First-principles data

BaYLiS3 [P21/m] was studied in B1WC, where its computed band gap equals 2.67 eV.
BeZn2Te2Se [Cm] was studied in HSE06, where its computed smallest direct gap equals 2.357 eV.